Calculated properties

1. TbPt2Sn (P63/mmc): r2SCAN meta-GGA mass per unit volume 13.72 g cm⁻³, ΔE vs. competing phases -26 meV/atom, electronic DOS g(EF) 0.45 per eV per atom
2. SrAg2SiS4 (I222, #23): r2SCAN meta-GGA net magnetization 0.00 Bohr magnetons per atom
3. Lu2Mn3Sb3O14 (C2/m, #12): r2SCAN+U mass per unit volume 7.00 g cm⁻³, ΔE vs. competing phases 37 meV/atom
4. Tb3GaTe2 (C2/m): r2SCAN+rVV10 mass per unit volume 7.88 g cm⁻³, ΔE vs. competing phases 15 meV/atom, electronic DOS g(EF) 0.23 per eV per atom
5. Y8Pd7AgBi8 (F-43m): r2SCAN meta-GGA atomic volume 25.2 A^3/atom
6. Sr2SnSe4 (Ama2, #40): DD-r2SCANH with spin-orbit coupling DD-r2SCANH minimum direct gap minus fundamental gap 0.00 eV
7. Ti16Ge4CN7 (Pm, #6), no spin: r2SCAN meta-GGA atomic volume 12.4 A^3/atom
8. CaFeSi2O6 (C2/c): r2SCAN+U incompressibility 117 GPa [observed: bulk modulus = 117 GPa (hedenbergite, single crystal, 298 K, X-ray diffraction)]
9. Hf2ZrN4 (Cmcm, #63): r2SCAN+rVV10 modulus of rigidity (G) 143 GPa, Young's modulus E 361 GPa
10. zinc-blende GaP (F-43m), (311) surface: r2SCAN+rVV10 (remark: may be polar) γ_surf 1.29 J/m^2 [observed: GaP (zinc-blende, F-43m): surface energy = 1.9 J/m² ((110) face)]
11. CaCoOTe (P63mc), (21-30) surface: r2SCAN+U γ_surf 0.47 J/m^2
12. monoclinic HfO2 (P21/c), Sc on Hf's site: the study of a defect (r2SCAN, along one configuration coordinate) HR factor of the defect 21.3, acceptor-related photoluminescence bandwidth (room temperature) 0.633 eV
13. Sc23ReSe24S24 (P1, #1): r2SCAN meta-GGA theoretical energy gap 0.83 eV
14. Ti6ZnGa(10-11) (P-6m2, #187): r2SCAN meta-GGA γ_surf 1.64 J/m^2
15. Na2CoGeO4 (Pmn21, #31): r2SCAN+U net magnetization 0.00 Bohr magnetons per atom
16. K2NiP2 (Cmcm, #63): r2SCAN meta-GGA mass per unit volume 2.71 g cm⁻³, ΔE vs. competing phases -36 meV/atom, atomisation energy per atom 3.21 eV per atom